Computed values

According to rev-vdW-DF2, NH adlayer on Si-terminated Mo3Si(110) (1.35 nm² of surface per periodic cell) (remark: not checked against measurements; the surface itself rearranges) has a mean formation energy per adsorbate (11.8 per nm², against NH3(g) and H2(g)) of -0.33 eV, a mean formation energy per adsorbate (13.3 per nm², against NH3(g) and H2(g)) of -0.24 eV, a mean formation energy per adsorbate (14.0 per nm², against NH3(g) and H2(g)) of -0.21 eV, a mean formation energy per adsorbate (14.8 per nm², against NH3(g) and H2(g)) of -0.19 eV, a mean formation energy per adsorbate (15.5 per nm², against NH3(g) and H2(g)) of -0.15 eV and a mean formation energy per adsorbate (16.3 per nm², against NH3(g) and H2(g)) of -0.05 eV.
According to optB88-vdW//rev-vdW-DF2, the Langmuir–Hinshelwood reaction of Ta(NH)I5* with H* yielding Ta(NH)I4* and HI* on N-terminated epsilon-TaN(10-11) (remark: the same calculation in rev-vdW-DF2 missed its lab check; a pose with a barely broken bond is lower; the barrier may be far too high, as the path may not begin at the reactant's lowest pose; probably too high; only an estimate, as no saddle converged) has an activation barrier from the separately adsorbed reactants of 2.21 eV.
According to r2SCAN, the Ge_Si–Al_Si center in low quartz (SiO2) (charge -1, C1 symmetry, local vibrational mode: the only one, mostly of atoms other than the defect's Al, in a phonon gap) (remark: its lab check passed, but had no case like this) has a harmonic wavenumber of 959 cm-1 and a harmonic wavenumber (¹⁸O in place of ¹⁶O at an O 1.74 Å from the defect's Al) of 916 cm-1.
According to ωB97X-D3(BJ), the vapor-phase ligand metathesis of GaF3 with Si2H6 giving GaHF2 and SiH3SiH2F has a Ga-F distance (reacting bond in the first reactant) of 1.73 Å, a Ga-F Mayer bond order (reacting bond in the first reactant) of 1.06, a Hirshfeld charge on the Ga in the first reactant of 0.83 e, a Si-H distance (reacting bond in the second reactant) of 1.49 Å, a Si-H Mayer bond order (reacting bond in the second reactant) of 0.95 and a Hirshfeld charge on the Si at the reaction site in the second reactant of 0.2 e.
According to transition-state theory on rev-vdW-DF2//r2SCAN+rVV10, the reaction Ru(chd)(CO)3 → C9H7O3Ru* + H* (by C-H scission; Ru(chd)(CO)3 = tricarbonyl(1,3-cyclohexadiene)ruthenium) on clean platinum (111) surface (surface cell area 1.07 nm², p = 10 Pa) (remark: this method missed its lab check on sticking probabilities; its electronic state is in doubt; with estimated vibrations) has a log10 of the reaction probability per collision (250 °C) of 0.0.
At the r2SCAN level, an O atom (bonded to 2 In, 1 Ga and 1 Zn; 2.87 Å from the defect) at interstitial H (charge -1; as H on metal; nearest metals Ga at 1.5 Å, Ga at 2.5 Å, Ga at 2.6 Å, Zn at 3.2 Å and Ga at 3.4 Å) in amorphous InGaZnO4 with a low mass density of 5.53 g cm⁻³ (remark: such values missed their lab check; a learned potential made the glass; usually not the lowest form at this charge; includes a lasting rearrangement of the glass) shows a quadrupole coupling C_Q of ¹⁷O of -2.14 MHz and a field-gradient asymmetry η of 0.29.
According to PBEsol on HSE06 geometries, the Va_O–C_N center in Si2N2O (Cmc2_1, no. 36) (charge 0, spin 1/2, about C1 symmetry, nucleus: Si with 3 N at 1.74 to 1.76 Å, 3.9 Å from the atom with the most spin) (remark: the isotropic part lacks core polarization) has an isotropic ²⁹Si hyperfine coupling a of -35.6 MHz and an axial ²⁹Si hyperfine coupling b (A∥ = a + 2b) of -2.95 MHz.
At the RPBE//rev-vdW-DF2 level, H2O adsorbed on Ru(10-15) precovered with 1.8 acac per nm² (1.69 nm² cell, acac: acetylacetonate) (remark: the same calculation in rev-vdW-DF2 missed its lab check on clean surfaces) shows an adsorption energy (negative if bound) of -0.55 eV.
According to RPBE//r2SCAN+rVV10, the reaction Al(acac)* + F* + Hacac(g) → Al(acac)2* + HF(g) at a top Al atom (originally bonded to 5 F) on amorphous AlF3 (1.39 nm² cell) (remark: not checked against measurements; crowded by its periodic images; one site of one small amorphous model) has a reaction energy of the ligand's uptake of 0.63 eV.
At the PBEsol on HSE06 geometries level, As_Al in α-Al2O3 (charge -3, spin 1/2, about C1 symmetry, nucleus: O with 4 Al at 1.83 to 2.00 Å, 2.89 Å from the atom with the most spin) (remark: this charge is never the stable one) shows an isotropic ¹⁷O hyperfine coupling a of -69.9 MHz, an axial ¹⁷O hyperfine coupling b (A∥ = a + 2b) of -5.98 MHz, a quadrupole coupling eQVzz/h of ¹⁷O of 2.05 MHz and a net spin on the atom (in its Voronoi cell) of 0.066 electrons.
According to RPBE-D3(0) on r2SCAN+rVV10 geometries, a single selenium atom on a suspended graphene membrane with one six-membered ring removed and the 6 pore-rim atoms replaced by nitrogen (at its deepest site) (remark: the spin state depends on the k-mesh) has a net spin moment of 0.68 μB.
According to rev-vdW-DF2, solid Hf(C7H15N2O)4 (C7H15N2O has SMILES CCN(C)C([O-])=NC(C)C) (P21/c molecular crystal with 4 formula units in the primitive unit cell) (remark: this method missed its lab check on differences between like compounds; this functional's sublimation energies depend on the pseudopotentials) has a static sublimation energy (no vibrations) of 185.6 kJ/mol, a sublimation enthalpy at 298 K (estimated as the static energy minus 2RT) of 180.7 kJ/mol, an energy to separate the crystal into unrelaxed molecules of 195.9 kJ/mol and an energy change of a free molecule on relaxing from its shape in the crystal of -10.3 kJ/mol.
At the ωB97X-D3(BJ) level, the reactant complex of the gas-phase ligand exchange Pt(CH3)3Cp + AlH3 → PtH(CH3)2Cp + AlH2(CH3) (spin multiplicity 1) shows a Pt-C distance (bond that the reaction breaks) of 2.04 Å, a Pt-C Mayer bond order (bond that the reaction breaks) of 0.97, a Al-H distance (bond that the reaction breaks) of 1.70 Å, a Al-H Mayer bond order (bond that the reaction breaks) of 0.47, a Pt-H distance (bond that the reaction forms) of 1.72 Å and a Pt-H Mayer bond order (bond that the reaction forms) of 0.44.
According to rev-vdW-DF2, the reaction SiClI2* → SiClI* + I* on Ni-terminated δ-Ni2Si(100) (axes b < a < c) (remark: not checked against measurements; a bond is so stretched that an adsorbate may be little more than its pieces; an adsorbate has partly split) has a reaction energy (each species adsorbed separately) of -0.62 eV.
According to scalar-relativistic PBE0, an isolated neutral Cu–Xe atom pair (lowest potential curve found, separated-atom asymptote set to zero) (remark: not checked against measurements) has an interaction energy (2.2 Å apart) of 0.798 eV, an interaction energy (2.4 Å apart) of 0.314 eV and an interaction energy (2.6 Å apart) of 0.127 eV.
According to r2SCAN+rVV10, a single Ru adatom on one layer of pseudomorphic Cu on Co(0001) (remark: this method missed its lab check on metal adatoms; the added element's arrangement is assumed) has an adsorption energy from the free atom (negative if bound) of -3.655 eV.
At the r2SCAN level, Os solute atom at an Mo lattice site, coherent TB on (112), in Mo (Im-3m, no. 229) shows a Bader charge of Os (on the site nearest the fault plane) of -1.19 e, a distance from Os to its nearest atom (on the site nearest the fault plane) of 2.723 Å, a Bader charge of Os (far from the fault) of -1.23 e, a distance from Os to its nearest atom (far from the fault) of 2.736 Å and a relaxation volume (far from the fault) of -1.5 Å³.
At the ωB97M-V/SMD//B3LYP-D4 level, the aqueous cleavage of the Ge-Si bond of GeH2(SiH3)-SiH3 (a cluster model of SiGe) by water (helped by NH3) (3 further explicit waters, etchant at 1 mol/L, direct path with no adduct) (remark: this method missed its lab check; ωB97M-V's barriers for Ge and SiGe are far above those from measured etch rates) shows a Gibbs energy barrier at 25 °C (largest rise from the reactants or any minimum reached first) of 154.4 kJ/mol, a log10 of the Eyring rate per bond in s⁻¹ (25 °C, 1 mol/L of etchant) of -14.3 and a log10 of the second-order Eyring rate constant per bond in L mol⁻¹ s⁻¹ (25 °C, dilute limit) of -14.3.
According to RPBE//r2SCAN+rVV10, the reaction GeH4(g) → GeH3* + H* (dissociative adsorption) at the two atoms of one dimer (bare Si and bare Si) on clean Si(001)-2×1, with one C atom just under the site (2.36 nm² cell) (remark: not checked against measurements) has an adsorption energy before reaction (negative if bound) of 0.11 eV and a reaction energy (from the separated reactants to the product) of -1.96 eV.
According to HSE06 on r2SCAN geometries, a Zn atom (bonded to 4 O at 1.87 to 2.09 Å) in amorphous gallium zinc oxide with an atomic Ga:Zn ratio of 1:2 (defect-free, melt-quenched sample 1) (remark: such values missed their lab check; a learned potential made the glass) has a quadrupole coupling C_Q of ⁶⁷Zn of -26.1 MHz.
At the rev-vdW-DF2 level, SiH3SiH adsorbed on Si-terminated NbSi2(10-12) shows a net Bader charge on the adsorbate of -0.63 e, a work function change on adsorption (one adsorbate per 1.53 nm²) of -0.25 eV and a highest harmonic wavenumber of the adsorbate of 2131 cm-1.
According to r2SCAN+rVV10, bis(1-dimethylamino-2-methyl-2-propoxo)tin adsorbed on bare Cu(111) (not dissociated, surface concentration 0.67E14 cm-2) (remark: this method missed its lab check; partly dissociated, with a bond stretched by over 18%) has an adsorption energy (negative if bound) of -2.26 eV.
According to scalar-relativistic LDA, an isolated pair of neutral Ne and Xe atoms (lowest electronic state found, relative to the separate atoms) (remark: the same calculation in r2SCAN missed its lab check on noble gases' repulsion below 80 eV) has an interaction energy (3 Å apart) of 0.002 eV and an interaction energy (3.25 Å apart) of -0.024 eV.
According to PBEsol + Boltzmann transport, LiAg2Ge (Fm-3m) (remark: the same calculation in r2SCAN missed its lab check) has an electron mean free path at 295 K, as ρλ over the phonon-limited resistivity of 10.3 nm and a current-weighted electron mean free path at 295 K of 10.6 nm.
According to rev-vdW-DF2, the reaction RhH(PF3)4(g) + SiCl4(g) + 3/2 H2(g) → RhSi(s) + 4 PF3(g) + 4 HCl(g) (remark: this method missed its lab check, putting depositions too far uphill) has an electronic reaction energy of 3.25 eV, a reaction free energy with each gas at 1 bar (200 °C) of -0.35 eV, a reaction free energy with each gas at 1 bar (300 °C) of -1.04 eV and a reaction free energy with each gas at 1 bar (400 °C) of -1.73 eV.
At the one-shot HSE06 on r2SCAN+rVV10 orbitals and geometries level, a free-standing Hf0.5Zr0.5O2 slab (parent phase: polar orthorhombic Pca21, orientation: (111), cation layers: 5) (polar c axis, layer-by-layer Hf/Zr ordering, 1 adsorbed H2O per face per 45 Å² surface unit cell) (remark: not checked against measurements) shows an energy of the crystal that it was cut from relative to the bulk monoclinic (P21/c) phase of 66.1 meV per cation.
According to PBEsol on r2SCAN+rVV10 geometries, a proton bound to O at the 180° domain wall on (100) in tetragonal BaTiO3 (under SrTiO3 epitaxial constraint on a and b, charge state +1, defect at (0, 0.5, 0.5) in paraelectric-cell coordinates, wall area per defect 65 Å²) (remark: not checked against measurements; uncorrected for its images' field, which can attract the wall) has a binding energy to the wall (positive if they attract) of 0.014 eV and a size of its energy difference between the two domains of 0.000 eV.
At the PBE0-D3(BJ)//ωB97X-D3(BJ) level, e + MoHCl4 → Cl + MoHCl3+ + 2e (dissociative ionization, gas phase) (remark: not checked against measurements) shows a thermochemical threshold energy at 0 K of 11.25 eV.
At the RPBE//r2SCAN+rVV10 level, the reaction SiHCl2* → SiHCl* + Cl* (decomposition of an adsorbed fragment; the group's Cl moves to a surface Si atom that is three or more bonds from its site, and its Si atom bonds to a surface Si atom that is two bonds from its site) at the two atoms of one dimer (Si-SiHCl2 and Si-H) on otherwise clean Si(001)-(2×1) surface (cell cross-section 2.36 nm² parallel to the surface) (remark: not checked against measurements) shows a reaction energy (to the product, at the best site found) of -0.70 eV.
At the r2SCAN+rVV10 level, the reaction Si2H6(g) → Si2H5* + H* (dissociative adsorption) at the two atoms of one dimer (bare Si and bare Si) on clean Si(001)-2×1, with one Sn atom just under the site (2.36 nm² cell) shows a zero-point correction to the activation barrier (from the adsorbed state) of -0.01 eV, a zero-point correction to the transition-state energy (relative to the separated reactants) of 0.01 eV, a zero-point correction to the adsorption energy before reaction of 0.02 eV and a zero-point correction to the reaction energy (from the separated reactants to the product) of 0.04 eV.
At the scalar-relativistic LDA level, an isolated pair of neutral N and Al atoms (lowest electronic state found, spin-unrestricted) (remark: unlike r2SCAN's) shows a net number of unpaired spins (1.5 Å apart) of 0.00.
At the one-shot HSE06 on r2SCAN+rVV10 orbitals and geometries level, a freestanding (100)-oriented cubic fluorite CeO2 (Fm-3m) film 6 cation layers thick (2 H2O adsorbed on each surface per 29 Å² cell) (remark: this method missed its lab check; sensitive to the arrangement of H; the k-mesh can miss a band edge) shows an ionisation energy (from the bulk band edge, mean of both faces) of 6.85 eV.